Simulation summary

We ran DFT-PBEsol on cadmium incorporated on the titanium sublattice (10-fold site) in Ti3Cu4 [I4/mmm] (substitution level 1/15) and found that its energy of substitution is 0.7 eV.
When oxygen incorporated on the nitrogen sublattice (site 1 of 2) in Ti8CN3 [P-4m2] (substitution level 1/6) is calculated with LAK (remark: doubtful: it includes the strain energy of another functional's geometry), the energy of substitution is -1.6 eV.
When aluminum incorporated on the titanium sublattice (site 2 of 2) in ZnPbTi4N2 [P-6m2] (substitution level 1/16) is calculated with DFT-HSE06 (remark: doubtful: it includes the strain energy of another functional's geometry), the energy of substitution is 2.3 eV.
When zinc incorporated on the aluminum sublattice in Sr3ZrAl2O9 [P-3m1] (substitution level 1/4) is calculated with DFT-HSE06, the energy of substitution is 7.4 eV.
When cadmium incorporated on the germanium sublattice in GeS2 [P42/nmc] (substitution level 1/8) is calculated with vdW-DF-cx (remark: doubtful: it includes the strain energy of another functional's geometry), the energy of substitution is 1.3 eV.
When palladium incorporated on the mercury sublattice in HgO [P3221] (substitution level 1/12) is calculated with rVV10, the energy of substitution is 0.9 eV.
We ran SG4 on selenium incorporated on the tellurium sublattice in MoCu3Te4 [P-43m] (substitution level 1/16) and found that its energy of substitution is -0.4 eV.
We ran DFT-r2SCAN on iron incorporated on the vanadium sublattice (8-fold site) in V3Ag2 [I4/mmm] (substitution level 1/15) and found that its energy of substitution is 0.8 eV.
We ran r2SCAN+rVV10 on manganese incorporated on the titanium sublattice in TiSi2 [P3212] (substitution level 1/9) and found that its energy of substitution is 1.2 eV.
We ran r2SCAN+SOC on indium incorporated on the palladium sublattice in YPdAl5 [P4/mmm] (substitution level 1/4) and found that its energy of substitution is 4.1 eV.
We ran DFT-HSE06 on tin incorporated on the antimony sublattice in BiSbTe [Pnma] (substitution level 1/8) and found that its energy of substitution is 0.6 eV.
We ran revTPSS on Pb substituting for Ag in AgAlO2 [Pna21] (1 in 8) (remark: doubtful: it includes the strain energy of another functional's geometry) and found that its energy of substitution is -0.7 eV.
We ran MACE-MPA-0 (machine-learned potential) on bismuth incorporated on the lead sublattice in K2Pb2O3 [I213] (substitution level 1/8) and found that its energy of substitution is 0.1 eV.
We ran SevenNet-l3i5 (machine-learned potential) on chlorine incorporated on the oxygen sublattice (site 1 of 4) in BaNb7O9 [P4/mmm] (substitution level 1/18) and found that its energy of substitution is 2.3 eV.
When titanium incorporated on the germanium sublattice in chalcopyrite-type ZnGeP2 (substitution level 1/8) is calculated with SG4, the energy of substitution is -0.1 eV.
We ran PET-MAD-S 1.6 (machine-learned potential) on fluorine incorporated on the nitrogen sublattice in Hf3AlN [Cmcm] (substitution level 1/6) and found that its energy of substitution is 0.7 eV.
When antimony incorporated on the selenium sublattice (6-fold site) in Rb2BaSn2Se4 [C2/m] (substitution level 1/12) is calculated with PBEsol+D3(BJ) (remark: doubtful: it includes the strain energy of another functional's geometry), the energy of substitution is 1.8 eV.
We ran MACE-MPA-0 (machine-learned potential) on sodium incorporated on the lead sublattice (next to 4 Se and 2 Te) in Pb3SnSe3Te [Amm2] (substitution level 1/12) and found that its energy of substitution is -0.9 eV.
When Ta substituting for Sc in Heusler ScPd2Sn [Fm-3m] (1 in 8) is calculated with DFT-PBEsol, the energy of substitution is 2.1 eV.
We ran SG4 on indium incorporated on the tin sublattice in Cu3Sn2Bi [P63/mmc] (substitution level 1/12) (remark: doubtful: it includes the strain energy of another functional's geometry) and found that its energy of substitution is 0.2 eV.
When P substituting for C (site 4 of 6) in Sn3Si5C6Ge2 [P1] (1 in 12) is calculated with MS-B86bl (remark: doubtful: it includes the strain energy of another functional's geometry), the energy of substitution is 0.4 eV.
We ran DFT-r2SCAN on fluorine incorporated on the oxygen sublattice (site 2 of 3) in Sn5O6 [P21/c] (substitution level 1/24) (remark: doubtful: it includes the strain energy of another functional's geometry) and found that its energy of substitution is 0.3 eV.
When chlorine incorporated on the selenium sublattice in stannite Ag2CdSnSe4 (substitution level 1/20) is calculated with r2SCAN+rVV10 (remark: doubtful: it includes the strain energy of another functional's geometry), the energy of substitution is -0.2 eV.
We ran DFT-PBEsol on copper incorporated on the platinum sublattice (site 3 of 3) in La2Pt4Al3Si [C222] (substitution level 1/12) and found that its energy of substitution is 1.8 eV.
We ran MS-B86bl on scandium incorporated on the yttrium sublattice in B1 YN (substitution level 1/16) (remark: doubtful: it includes the strain energy of another functional's geometry) and found that its energy of substitution is 0.0 eV.
We ran DFT-r2SCAN on gold incorporated on the palladium sublattice (next to 4 Nb and 8 Pd) in ScNbPd6 [P4/mmm] (substitution level 1/24) and found that its energy of substitution is 0.8 eV.
We ran DFT-r2SCAN on copper incorporated on the titanium sublattice in L12 TiAl3 (substitution level 1/8) and found that its energy of substitution is 1.7 eV.
When niobium incorporated on the palladium sublattice in delta-Pd2Al3 (substitution level 1/18) is calculated with DFT-PBEsol, the energy of substitution is 3.6 eV.
We ran r2SCAN+rVV10 on gold incorporated on the palladium sublattice (site 2 of 2) in HfFePd6 [P63/mmc] (substitution level 1/24) (remark: doubtful: it includes the strain energy of another functional's geometry) and found that its energy of substitution is 0.3 eV.
When Mg substituting for Rh in Rh [Fm-3m] (1 in 27) is calculated with PET-MAD-S 1.6 (machine-learned potential), the energy of substitution is -1.1 eV.
When manganese incorporated on the copper sublattice (site 2 of 2) in enargite-type Cu3PSe4 (substitution level 1/12) is calculated with SOGGA11 (remark: doubtful: it includes the strain energy of another functional's geometry), the energy of substitution is -0.1 eV.
We ran DFT-PBEsol on boron incorporated on the nickel sublattice in gamma-Ni2SiO4 (substitution level 1/8) and found that its energy of substitution is -0.8 eV.